Calculated properties

According to GGA-PBEsol, SrAl2SnO6 (P4/mmm) has an atomic volume of 10.3 Å³/atom.

According to PET-MAD-S 1.6 (machine-learned potential), NbWMoSi6 (No. 42) has an E_f of -0.40 eV atom⁻¹.

According to r²SCAN, PbSi5Ge4C2 (Cm) (+1.5% biaxial strain in the (001) plane) has an electronic density of states near the Fermi level (within about 0.4 eV) of 0.091 states/eV per atom, a strain energy of 5.280 meV atom⁻¹ and an average in-plane stress (tensile positive) of 3.016 GPa.

According to optB88-vdW, W3MoSe4Te4 (No. 25) (-3% uniaxial strain parallel to [001]) has a calculated minimum direct band gap of 0.871 eV.

According to r²SCAN, NbW3Mo2 (No. 38) has a longest Mo–neighbour distance in the first coordination sphere of 2.771 Å.

According to HSE, HfSnS3Se (No. 156) (+2.4% uniaxial strain parallel to [1-100]) has a calculated minimum direct band gap of 2.144 eV.

According to DFT-LDA, Zr2TiSnS8 (No. 12) has an E_f of -1.31 eV atom⁻¹.

According to DFT-LDA, CoNi3Si8 (No. 47) (at a pressure of 10 GPa) has a calculated energy gap of 0.00 eV.

At the TPSS level, Hf2ZrTiSi4 (Pm) (-1.6% biaxial strain in the (010) plane) shows an electronic density of states near the Fermi level (within about 0.2 eV) of 0.238 states/eV per atom.

According to EAM (force field), Co2PtNi (No. 65) has a B0 of 195 GPa.

According to GGA-PBE, DyNi12Tl3 (P4/mmm) has an E_f of 0.11 eV atom⁻¹.

At the GGA-PBEsol level, KLiTa2O6 (R32) shows an electron band mass of 0.48 m₀.